First-principles data

1. gas-phase dissociative ionization e⁻ + Hf(NMe2)(OMe) → Hf(NMe2) + OCH3⁺ (rearranged) + 2 e⁻: r2SCAN-D4//ωB97X-D3(BJ) (remark: not checked against measurements) thermochemical threshold energy at 0 K 12.30 eV
2. gas-phase dissociative electron attachment e⁻ + AlH(OEt) → AlH + OEt⁻: B2GP-PLYP-D3(BJ)//ωB97X-D3(BJ) (remark: not checked against measurements) thermochemical threshold energy at 0 K 1.89 eV
3. dissociative electron capture by gaseous ReO2Cl2 to give ReOCl2 + O⁻: CCSD(T)//ωB97X-D3(BJ) (remark: not checked against measurements; some of this molecule's thresholds have a large triples correction) thermochemical threshold energy at 0 K 4.27 eV
4. ReCl2⁺ formation from gas-phase ReOCl2 (e⁻ + ReOCl2 → ReCl2⁺ + O + 2e⁻): B2GP-PLYP-D3(BJ)//ωB97X-D3(BJ) (remark: not checked against measurements) thermochemical threshold energy at 0 K 15.63 eV
5. gas-phase DEA reaction GaH(PH3) + e⁻ → Ga(PH3)⁻ + H: ωB97M-V//ωB97X-D3(BJ) (remark: not checked against measurements) thermochemical threshold energy at 0 K 2.61 eV
6. dissociative electron capture by gaseous WH2F2 to give WHF2 + H⁻: CCSD(T)//ωB97X-D3(BJ) (remark: not checked against measurements; a ground state's spin is unsure) thermochemical threshold energy at 0 K 2.22 eV
7. F⁺ fragment ion production via e⁻ + RhHF2 → RhHF + F⁺ + 2e⁻ in the gas phase: ωB97M-V//ωB97X-D3(BJ) (remark: not checked against measurements) thermochemical threshold energy at 0 K 21.26 eV
8. gas-phase dissociative electron attachment e⁻ + nBuOH → nBu + OH⁻, parent molecule: 1-butanol: B2GP-PLYP-D3(BJ)//ωB97X-D3(BJ) (remark: not checked against measurements) thermochemical threshold energy at 0 K 2.14 eV